According to r2SCAN, TiIrZn (P-3m1, trigonal) has a bulk modulus of 193 GPa. At the r2SCAN level, Y2Co2In3 (C2/m, monoclinic) shows a bulk modulus of 74 GPa. At the r2SCAN+rVV10 level, TiTaSe (P4/nmm, tetragonal) shows a bulk modulus of 72 GPa. According to r2SCAN+U, Fe9O10 (P-1) has a bulk modulus of 165 GPa. According to r2SCAN, Ba2IrPtIn4 (Amm2, orthorhombic) has a bulk modulus of 51 GPa. At the r2SCAN level, Y2Rh2In (Immm) shows a bulk modulus of 109 GPa. According to r2SCAN, ScMnCoSi2 (I-4m2, tetragonal) has a bulk modulus of 141 GPa. At the r2SCAN level, PrOsPO (P4/nmm, tetragonal) shows a bulk modulus of 124 GPa. At the r2SCAN level, PtAg3 (R-3m, rhombohedral) shows a bulk modulus of 140 GPa. According to r2SCAN+rVV10, vacancy-ordered double perovskite Cs2PtI6 has a bulk modulus of 14 GPa. According to r2SCAN, BiHfSbO6 (P-31c) has a bulk modulus of 144 GPa. According to r2SCAN, Sr2Pd3 (Immm, orthorhombic) has a bulk modulus of 67 GPa. At the r2SCAN level, Ca2MgTaO6 (P21/c, monoclinic) shows a bulk modulus of 137 GPa. According to r2SCAN, Ba2In2O5 (Ima2) has a bulk modulus of 103 GPa. At the r2SCAN level, WRh2Cu (I4/mmm, tetragonal) shows a bulk modulus of 280 GPa. At the r2SCAN level, WFePt2 (P4/mmm, tetragonal) shows a bulk modulus of 252 GPa.